Computed values

Formula  Symmetry  Case  Functional  Remark  Calculated VBM–CBM gap [eV]  observed
MgTaIrZn  F-43m  -  HSE06  -  0.32  -
BaFCl  P4/nmm  -  r2SCAN  -  5.95  -
CsYHgBr6  P312  at 3 GPa  LDA  -  1.78  -
VAu3  I4/mmm  -  HSE06  not the ground state  0.00  -
W2TiMoSe8  Pmm2  +2.25% shear strain between [010] and [100]  LDA  -  0.00  -
Pd6Ge2Si  P-62m  on the lattice of Ni6Ge2Si  optPBE-vdW  doubtful: it relaxed to a cell whose proportions differ from the given one's by over 8%  0.00  -
TiMo3Si2  Fmm2  -  HSE06  -  0.00  -
RbLi2F3  Immm  -  HSE06  -  9.44  -
HfNi2As2  P-3m1  -  vdW-DF3-opt2  -  0.00  -
A15 Ta3Au  -  +1% biaxial strain in the (001) plane  optB88-vdW  -  0.00  unstrained Ta3Au (A15, Pm-3n): band gap 0 eV (a metal, no gap)
ordered Sn0.5Ge0.5O2  Pmmm  -  SG4  -  0.74  -
NiAg4Al5  P4/mmm  -  HSE06  -  0.00  -
chalcopyrite ZnGeSb2  -  +3% biaxial strain in the (001) plane, other dimensions held  r²SCAN+SOC  doubtful: so small a gap may close between the k-points  0.04  -
ordered La2Al2Se0.5S0.5  C2/m  -  HISS  -  0.00  -
AuCoO2  P6_3/mmc  -  TPSSh  -  1.09  -
TiPdSi  F-43m  -  HSE06  -  1.13  -